According to HSE06 hybrid DFT, (La,Al):ZrO₂, tetragonal P42/nmc, 3.12% La plus 3.12% Al cation-site substitution with compensating vacancies on 1.56% of O sites (zero stress, one Zr₃₀LaAlO₆₃ special quasirandom structure (SQS)) (remark: not checked against measurements; the tetragonal cell is distorted, and is tetragonal only on average) has a mean optical permittivity of 4.63.
At the rev-vdW-DF2//r²SCAN+rVV10 level, the reaction Hf-N-H* + AlMe3 → Hf-N-AlMe2* + CH4 (next cycle's ligand exchange; following N-H* + HfCl4 → N-HfCl3* + HCl and then N-HfCl3* + NH3 → N-HfCl2(NH2)* + HCl and then N-HfCl2(NH2)* + NH3 → N-HfCl(NH2)2* + HCl and then N-HfCl(NH2)2* + NH3 → N-Hf(NH2)3* + HCl; the grafted Hf is bonded to one N and two NH2 of the surface) on (0001) surface of β-Si₃N₄ covered by 6.0 NH₂ and 6.0 NH per nm² (1.50 nm² surface cell) (remark: not checked against measurements) shows an adsorption energy before reaction (negative if bound) of -1.69 eV, a reaction energy (from the separated reactants to the separated products) of -2.14 eV, a reaction energy (from the separated reactants to the separated products, at the best site found) of -2.30 eV, a reaction energy (from the separated reactants to the adsorbed products, before desorption) of -2.28 eV and a desorption energy of the gaseous product of 0.14 eV.
According to ωB97X-D3(BJ), gaseous Hf(OEt)2⁻ (doublet, anion of: diethoxohafnium) has a Hirshfeld charge on the Hf atom of -0.19 e, a Hirshfeld charge on each ethoxo ligand of -0.41 e, a Hirshfeld spin population on the Hf atom of 0.99 and a Hirshfeld spin population on each ethoxo ligand of 0.01.
According to r²SCAN ΔSCF, carbon substituting for aluminum complexed with zinc substituting for aluminum in α-Al₂O₃ (charge 0, atom: O with 1 C at 1.28 Å, 1 Zn at 2.06 Å and 1 Al at 2.20 Å, 1.3 Å from the defect) (remark: such values missed their lab check) has a core-level O 1s binding-energy shift (relative to the perfect crystal) of 2.19 eV, an initial-state part of the O 1s shift (relative to the perfect crystal) of 2.31 eV and a final-state (screening) part of the O 1s shift (relative to the perfect crystal) of -0.12 eV.
According to r²SCAN+rVV10//rev-vdW-DF2, SiHOH* → SiOH* + H* on the Mo/Si-terminated (110) surface of tetragonal MoSi₂ (remark: not checked against measurements) has a reaction energy (each species adsorbed separately) of 0.22 eV.
According to r2SCAN meta-GGA, lead substituting for zirconium in ZrO₂ [#137] (remark: this charge state isn't settled) has a distance from the Pb atom to its nearest neighbour, O (charge +2) of 2.10 Å and a displacement of the Pb atom from the lattice site (charge +2) of 0.05 Å.
At the r²SCAN+rVV10 level, a surface O atom (bonded to Si, and to Hf of the adsorbate; 0.3 Å below the adsorbate-free surface's top heavy atom) beside the adsorbed product of the step O-HfCl3* + H2O2 → O-HfCl2(OOH)* + HCl (earlier: HfCl4 binds at O-H and loses Cl as HCl) on α-cristobalite SiO2(101) with 4.9 single silanols per nm² (coverage 0.61 per nm²) (remark: the product may have lower forms) shows a bond length O-Si of 1.62 Å and a bond length O-Hf (to the adsorbate) of 1.93 Å.
According to r2SCAN meta-GGA, an H atom (neighbours In at 2.40 Å (which has 5 O); nearest O at 2.40 and 2.58 Å) with the most spin in its sphere at interstitial H (charge 0; as H on metal; nearest metals In at 2.4 Å, Zn at 2.7 Å, Zn at 2.8 Å, Zn at 3.0 Å and In at 3.1 Å) in amorphous indium gallium zinc oxide with an atomic ratio of In:Ga:Zn = 3:1:2 (remark: a learned potential made the glass; the structure isn't a minimum in HSE06; this form is never the stable one in HSE06) has a net s spin on the atom (in its PAW sphere) of 0.339 electrons.
At the HSE06 on r²SCAN geometries level, an O atom (neighbours Ga at 1.87 Å (which has 4 O), Ga at 1.88 Å (5 O), Zn at 1.99 Å (4 O); 2.63 Å from the defect) at interstitial H (charge 0; as H on metal; nearest metals Zn at 1.8 Å, Zn at 1.9 Å, Ga at 2.5 Å, Zn at 2.8 Å and Ga at 3.2 Å) in amorphous InGaZnO₄ cooled from the melt at 3 K/ps (remark: a learned potential made the glass; the structure isn't a minimum in HSE06; this form is never the stable one in HSE06) shows an isotropic ¹⁷O hyperfine coupling of -20.5 MHz, a principal ¹⁷O hyperfine value (smallest in size) of -9.1 MHz, a principal ¹⁷O hyperfine value (middle in size) of -9.2 MHz and a principal ¹⁷O hyperfine value (largest in size) of -43.1 MHz.
According to r²SCAN+rVV10, the reaction Hf-O + H2 → Hf-H + H-O of one molecule with one Hf-O bond in amorphous HfO2 (at one 2.35 Å bond picked for a low transition state, with the attacked Hf bonded to 6 O, and the leaving O to 3 Hf at angles of 101° and 139° to the bond, with the molecule beside it, before it reacts) (remark: a learned potential made the glass) has a distance from the attacked Hf to the leaving O of 2.42 Å, a distance from the attacked Hf to the molecule's attacking H of 2.54 Å, a distance from the molecule's attacking H to the transferred H of 0.75 Å and a distance from the leaving O to the transferred H of 2.21 Å.
According to r2SCAN meta-GGA, the 12 O atoms (those within 4 Å of the defect) at an O vacancy (charge +2; the missing O was bonded to 1 In and 3 Zn; nearest metals Zn at 1.7 Å, In at 2.0 Å, Zn at 2.6 Å, Zn at 3.1 Å and Zn at 3.2 Å) in a-InZnO (In:Zn = 1:3) (remark: not checked against measurements; a learned potential made the glass; without the cell's charged background, about 0.2 eV higher per unit of positive charge) has a mean initial-state O 1s binding-energy shift (relative to the same atoms without the defect) of 0.00 eV.
At the HSE06 on r²SCAN geometries level, an In atom (neighbours O at 2.05, 2.06, 2.16, 2.25, 2.37 and 2.51 Å; nearest metal Zn at 3.24 Å; 2.63 Å from the defect) at interstitial H (charge +1; as a hydroxyl; nearest metals Ga at 2.5 Å, In at 2.5 Å, In at 2.6 Å, Ga at 2.7 Å and In at 2.8 Å) in amorphous indium gallium zinc oxide with an atomic ratio of In:Ga:Zn = 4:2:3 (remark: such values missed their lab check, which had only other elements; a learned potential made the glass) shows a quadrupole coupling C_Q of ¹¹⁵In of -366 MHz and a field-gradient asymmetry η of 0.71.
According to LC-ωPBE-D3(BJ)/SMD//B3LYP-D4, F⁻-induced Si–Ge bond scission in the SiGe model cluster SiH(SiH₃)₂-GeH₃ in water (3 additional explicit water molecules, 1 M etchant, associative mechanism) (remark: this method missed its lab check; the change with temperature is unreliable; ωB97M-V's barriers for Ge and SiGe are far above those from measured etch rates) has a log10 of the Eyring rate per bond in s⁻¹ (80 °C, 1 mol/L of etchant) of -6.3.
According to r²SCAN+rVV10, tetragonal (P42/nmc) HfO₂ co-doped with 6.25 at.% Y and 6.25 at.% Nb (cation basis) (zero stress, one Hf₂₈Y₂Nb₂O₆₄ special quasirandom structure (SQS)) has a mean Bader charge of Y of 2.26 e, a mean Bader charge of Hf of 2.74 e, a mean Bader charge of Nb of 2.84 e and a mean Bader charge of O of -1.36 e.
According to DFT (PBEsol), Mg/Hf co-substituted wurtzite AlN with cation-site fractions of 8.33% Mg and 8.33% Hf ((0001) film, +3% epitaxial strain, one Al₄₀Mg₄Hf₄N₄₈ SQS supercell, single-domain state) (remark: the same calculation in r2SCAN+rVV10 missed its lab check) has a piezoelectric constant d33,f of a clamped film (along its normal) of 15.75 pm/V.
According to PBEsol + Boltzmann transport with a constant mean free path, Nb₂InC MAX phase [#194] (structure optimized with r2SCAN) (remark: not checked against measurements) has a transverse orbital magnetoresistance Δρ/ρ (averaged over three axes, with field times mean free path at 100 T nm) of 1.0 %, a transverse orbital magnetoresistance Δρ/ρ (averaged over three axes, with field times mean free path at 1000 T nm) of 29 %, a longitudinal orbital magnetoresistance Δρ/ρ (averaged over three axes, with field times mean free path at 100 T nm) of 0.53 % and a longitudinal orbital magnetoresistance Δρ/ρ (averaged over three axes, with field times mean free path at 1000 T nm) of 13 %.
According to binary-encounter-Bethe (BEB) theory on Hartree-Fock orbitals with an ωB97M-V threshold, gaseous Sc(NCO)3 (name: tris(isocyanato)scandium) (remark: not checked against measurements; Hartree-Fock's electronic state may differ from DFT's) has an electron-impact ionization rate coefficient (Maxwellian electrons, kT = 2 eV) of 1.5e-16 m³/s, an electron-impact ionization rate coefficient (Maxwellian electrons, kT = 3 eV) of 1.6e-15 m³/s, an electron-impact ionization rate coefficient (Maxwellian electrons, kT = 5 eV) of 1.3e-14 m³/s and an electron-impact ionization rate coefficient (Maxwellian electrons, kT = 10 eV) of 7.9e-14 m³/s.
According to PW6B95-D3(BJ)//ωB97X-D3(BJ), the reactant complex of the gas-phase ligand exchange WF6 + AlH(CH3)2 → WHF5 + Al(CH3)2F (singlet) (remark: not checked against measurements) has an enthalpy at 298 K relative to the separated reactants of -18.4 kJ/mol.
At the LC-ωPBE-D3(BJ)/SMD//B3LYP-D4 level, the aqueous cleavage of the Ge-Ge bond of Ge(GeH3)(OH)2-GeH3 (a cluster model of germanium) by water (helped by ethylenediamine) (3 additional explicit water molecules, 1 M etchant, associative mechanism) (remark: this method missed its lab check; in ωB97M-V/SMD it lies below a neighboring minimum, so is no barrier from that side) shows a Gibbs energy of the first transition state relative to the separated reactants (Ge-O forms and H transfer, 25 °C) of 49.1 kJ/mol.
According to PBEsol on rescaled r²SCAN geometries, the N–vacancy complex in Cu [#225] (vacancies in thermal equilibrium, NH₃ and H₂ partial pressures of 1 bar each, neglecting compound formation) (remark: not checked against measurements) has a log10 of the solubility in N atoms per host atom (100 °C) of -47.0, a log10 of the solubility in N atoms per host atom (400 °C) of -25.1 and a log10 of the solubility in N atoms per host atom (800 °C) of -14.7.
At the r2SCAN meta-GGA level, Si (Fd-3m) with Te on 0.781% of the Si sites (3.9×10²⁰ cm⁻³) (periodic array of neutral dopants, at the undoped r2SCAN lattice, no spin-orbit coupling) (remark: not checked against measurements) shows a number of free electrons per dopant of 2.
According to r2SCAN meta-GGA, interstitial Ti in β-Ga2O3 [C2/m] has a Bader charge of the Ti atom (defect charge +4) of 2.34 e, a Bader charge of the Ti atom (defect charge +3) of 2.00 e and a Bader charge of the Ti atom (defect charge +2) of 1.94 e.
At the r²SCAN+rVV10 level, initially bare Al(111), after adsorbing 3.6 Cl per nm² (0.83 nm² cell) (remark: a rebuilt layer, which a real surface needn't reach; from a provisional projection) shows a mean Cl-Al ICOHP (added Cl bonded to 2 Al) of -3.98 eV and a mean Cl-Al bond order ICOBI (added Cl bonded to 2 Al) of 0.49.
According to r²SCAN+rVV10, a ferroelectric Pca2_1 Hf₀.₅Zr₀.₅O₂(111) film sandwiched between Ru(0001) electrodes under short-circuit conditions (6 cation planes thick, ordered alloy, hcp Ru strained to fit the film, abrupt single-domain model, polarization counted from cubic fluorite, with 1/2 O removed and 1/2 F added for each outermost cation at its top interface, polarized toward the top interface) (remark: the same calculation in HSE06 missed its lab check) has an electron barrier (interface that the polarization points away from) of 1.78 eV, an electron barrier (interface that the polarization points toward) of 1.89 eV, a hole barrier (interface that the polarization points away from) of 2.78 eV and a hole barrier (interface that the polarization points toward) of 2.67 eV.
According to r²SCAN+rVV10, the reaction Si2H6(g) → SiH3* + SiH3* (dissociative adsorption) at the two atoms of one dimer (bare Si and bare Si) on H-terminated Si(001)-(2×1) apart from the reaction site, with one Sn atom in the nearest equivalent top-layer site not bonded to the reaction site (2.36 nm² surface cell) (remark: not checked against measurements) has an adsorption energy before reaction (negative if bound) of -0.46 eV and a reaction energy (from the separated reactants to the product) of -2.68 eV.
At the r²SCAN+rVV10//rev-vdW-DF2 level, CH₃NHC adsorbed on the Si-terminated CoSi₂(111) surface (remark: the same calculation in rev-vdW-DF2 missed its lab check) shows a formation energy (against CH4(g), NH3(g) and H2(g)) of 2.45 eV.
According to r²SCAN ΔSCF on r²SCAN+rVV10 geometries, a surface Ir atom (bonded to 9 Ir, and to As of the adsorbate; 0.1 Å above the adsorbate-free surface's top heavy atom) beside reacted AsH3 (split into As (on Ir) and 3 × H (on Ir)) on bare Ir(111) surface (coverage = 0.98/nm2) (remark: its lab check passed, but had no case like this; other products may be lower) has a core-level Ir 4f7/2 binding energy (from the Fermi level, calibrated to one measured line) of 60.45 eV, a core-level Ir 4f7/2 binding-energy shift (relative to the substrate's own line) of -0.35 eV, an initial-state part of the Ir 4f7/2 shift (relative to the substrate's own line) of -0.43 eV and a final-state (screening) part of the Ir 4f7/2 shift (relative to the substrate's own line) of 0.08 eV.
At the ωB97M-V/SMD//B3LYP-D4 level, the aqueous cleavage of the Al-O bond of Al(OH)2(H2O)-OAl(OH)2(H2O) (a cluster model of Al2O3) by Cl⁻ (3 further explicit waters, etchant at 1 mol/L, a path on which the metal first binds the new group) (remark: this method missed its lab check; includes the metal's uptake of water; the metal may hold too few waters; forms with a further bridge, which can be much lower, were left out) shows an electronic energy of the reactant complex relative to the separated reactants of -79.6 kJ/mol, an electronic energy of the first transition state relative to the separated reactants (Al-Cl forms) of -63.7 kJ/mol, an electronic energy of the intermediate relative to the separated reactants (with the bond whole and a new group other than water on the metal) of -69.7 kJ/mol, an electronic energy of the second transition state relative to the separated reactants (Al-O breaks) of -39.0 kJ/mol and an electronic energy of the product complex relative to the separated reactants of -54.4 kJ/mol.
According to r2SCAN meta-GGA, an O atom (bonded to 2 In and 3 Zn; to 2 In and 2 Zn without the defect; 2.66 Å from the defect) at interstitial H (charge -1; as H on metal; nearest metals In at 1.8 Å, Zn at 1.9 Å, Ga at 2.7 Å, In at 2.9 Å and In at 3.3 Å) in amorphous indium gallium zinc oxide with an atomic ratio of In:Ga:Zn = 3:1:1 (remark: not checked against measurements; a learned potential made the glass; usually not the lowest form at this charge; without the cell's charged background, about 0.2 eV higher per unit of positive charge; with the core hole its sign may differ) has an initial-state O 1s binding-energy shift (relative to its element's mean in the defect-free film) of -0.47 eV and an initial-state O 1s binding-energy shift (relative to the same atom without the defect) of -0.36 eV.
According to r2SCAN meta-GGA, Sn-doped monoclinic Hf₀.₅Zr₀.₅O₂ (P21/c) with 6.25% of cation sites substituted (zero stress, one Hf₁₅Zr₁₅Sn₂O₆₄ special quasirandom structure (SQS)) (remark: not checked against measurements) has an energy relative to the polar Pca21 phase of -50.9 meV per formula unit.
At the RPBE level, a single copper adatom on Mo(110) whose surface layer is a quarter Mg (remark: the same calculation in r2SCAN+rVV10 missed its lab check on metal adatoms; the added element's arrangement is assumed) shows an adsorption energy from the free atom (negative if bound) of -3.092 eV.
According to r²SCAN+rVV10, a short-circuited IrAl/PbTiO₃/IrAl (001) heterostructure with Ir-terminated IrAl and with PbTiO₃ in the tetragonal P4mm phase (16 cation planes thick, ending in TiO2 below and PbO above, CsCl-type IrAl strained to fit the film, abrupt single-domain model, polarized away from the top interface, at the interface that the polarization points toward) (remark: not checked against measurements; the electrode is strained by up to 8.3%) has an areal density of contacts from the film's O to the electrode's Ir of 13.3 per nm², a shortest length of contacts from the film's O to the electrode's Ir of 2.17 Å, a mean length of contacts from the film's O to the electrode's Ir of 2.20 Å, an areal density of contacts from the film's Ti to the electrode's Ir of 26.6 per nm², a shortest length of contacts from the film's Ti to the electrode's Ir of 2.70 Å and a mean length of contacts from the film's Ti to the electrode's Ir of 2.70 Å.